Simulation summary

When a C-for-N substitution (CN) in beta-silicon nitride (2c (threefold axis) N site, charge +1, C relaxed off-site) is calculated with r²SCAN, the distance of the carbon atom from its nominal lattice position is 0.60 Å.